{"compound": "Rb2Pu2Br7", "space_group": "Cmmm, No. 65", "method": "r²SCAN+U", "cell volume per atom [A^3/atom]": 37.9}